DFT results

hexagonal Ta2NiAl3 [P6_3/mmc]
functional: SevenNet-l3i5 (machine-learned potential)
remark: without LO-TO splitting
highest optical phonon frequency at Γ: 611 cm-1

rhombohedral Cd2Mg5Se7 [R3m]
functional: DFT-PBEsol
remark: without LO-TO splitting
highest optical phonon frequency at Γ: 322 cm-1